Simulation summary

Formula, Symmetry, System, Functional, Remark, Formation energy E_f [eV]
HfMnF6, "Fm-3m, no. 225", "neutral Hf-site vacancy, vs. pure elements, 32 atoms/cell", r2SCAN, doubtful, 14.18
AuNaS, "P6_3/mmc, no. 194", "neutral Au-site vacancy, vs. pure elements, 24 atoms/cell", LDA, doubtful: it includes the strain energy of another functional's geometry, 0.01
Ir3La8Te4Se, "R-3m, no. 166", "neutral La interstitial, vs. pure elements, 32 atoms/cell", HSE06, doubtful: it includes the strain energy of another functional's geometry, 2.58
Ga6PtSr, "P4/mmm, no. 123", "neutral antisite Pt on the Ga sublattice (5-fold site), vs. pure elements, 32 atoms/cell", PBEsol, -, -1.14
ruthenium tribromide, "P6_3/mcm, no. 193", "neutral Br-site vacancy, 24-atom host supercell, Ru-rich regime", BEEF-vdW, doubtful: it includes the strain energy of another functional's geometry, 1.31
ordered ZnS0.5Se0.25Te0.25, "P-4m2, no. 115", "neutral S-site vacancy, vs. pure elements, 32 atoms/cell", r2SCAN, -, 3.79
TiZr2S2Se4, "P3m1, no. 156", "neutral interstitial F, vs. pure elements, 36 atoms/cell", LDA, doubtful: it includes the strain energy of another functional's geometry, -2.46
AlRuNbMg, "F-43m, no. 216", "neutral antisite Mg on the Ru sublattice, vs. pure elements, 32 atoms/cell", optB86b-vdW, doubtful: it includes the strain energy of another functional's geometry, 4.13
Al5InP4Sb2, "P3m1, no. 156", "neutral Al-site vacancy (site 1 of 5), vs. pure elements, 48 atoms/cell", r2SCAN, -, 3.73
In2BaSb, "P4mm, no. 99", "neutral Sb-site vacancy, vs. pure elements, 32 atoms/cell", BEEF-vdW, doubtful: it includes the strain energy of another functional's geometry, 1.58
Al2Pd5, "P-1, no. 2", "neutral Pd-site vacancy (13-fold site), 28-atom host supercell, Al-rich regime", MACE-MPA-0 (machine-learned potential), -, 0.58
AuPt3As8, "R-3, no. 148", "neutral As-site vacancy (next to 1 As and 3 Pt), vs. pure elements, 24 atoms/cell", SCAN, doubtful: it includes the strain energy of another functional's geometry, 2.84
La3In3Ga, P-1, "neutral La vacancy (8-fold site), 28-atom cell, from the pure elements", PBEsol, -, 2.84
HgS, P42/mnm, "neutral Hg vacancy, 32-atom cell, Hg-rich", r2SCAN, -, 2.65
CoTi6Sb2, "P-62m, no. 189", "neutral antisite Sb on the Ti sublattice (14-fold site), vs. pure elements, 27 atoms/cell", PET-MAD-S 1.6 (machine-learned potential), -, 0.56
TiHf5N6, "R32, no. 155", "neutral interstitial B, vs. pure elements, 48 atoms/cell", r2SCAN+SOC, doubtful: it includes the strain energy of another functional's geometry, 4.44
Ru4YLa, "F-43m, no. 216", "neutral Y-site vacancy, vs. pure elements, 24 atoms/cell", PET-OMAD-S (machine-learned potential), -, 3.40
Rh4ZrLa2Sb3, "P-4m2, no. 115", "neutral Rh-site vacancy (site 1 of 3), vs. pure elements, 30 atoms/cell", SevenNet-0 (machine-learned potential), -, 0.74
Mg2HfTi3O10, Cm, "neutral O vacancy (site 4 of 10), 48-atom cell, from the pure elements", MACE-MPA-0 (machine-learned potential), -, 5.74
Bi2Zn2Ba, "I4/mmm, no. 139", "neutral Bi-site vacancy, vs. pure elements, 25 atoms/cell", PBEsol, -, 1.20
Zn2Cd4S5Te, "P3m1, no. 156", "neutral S-site vacancy (site 2 of 5), vs. pure elements, 36 atoms/cell", PET-OMat-S (machine-learned potential), -, 2.71
Sn4GeSi9, "Cm, no. 8", "neutral Sn-site vacancy (site 2 of 4), vs. pure elements, 42 atoms/cell", HSE06, doubtful: it includes the strain energy of another functional's geometry, 0.02
AlGa5NP5, "Pm, no. 6", "neutral P-site vacancy (site 5 of 5), vs. pure elements, 24 atoms/cell", SevenNet-l3i5 (machine-learned potential), -, 2.50
AuTiZr2, "P4/mmm, no. 123", "neutral Ti-site vacancy, vs. pure elements, 32 atoms/cell", SG4, doubtful: it includes the strain energy of another functional's geometry, 2.76